Calculated properties

Compound & Symmetry & Case & Method & Result \\
\hline
ZnSnF6 & R-3 & - & PET-MAD-S 1.6 (machine-learned potential) & volume 11.1 Å³ per atom \\
SrPbTe$_2$ & R$\bar{3}$m, No. 166 & - & B3LYP & calculated band gap 2.59 eV \\
ScInN$_2$ & P3m1, No. 156 & at 12 GPa & DFT-r2SCAN & change in volume -11.66 % \\
HfSnSSe3 & Cm & - & PET-OMat-S+D3(BJ) (machine-learned potential) & bulk modulus 33 GPa \\